Computed values

r²SCAN on HSE06 geometries gives the F_i–Nb_Hf complex in monoclinic hafnium(IV) oxide (charge +1, spin 1/2, about C1 symmetry, nucleus: Nb with 7 O at 1.90 to 2.28 Å, part of the defect, 3.88 Å from the atom with the most spin) (remark: not checked against measurements) a ⁹³Nb NQCC of -73.0 MHz.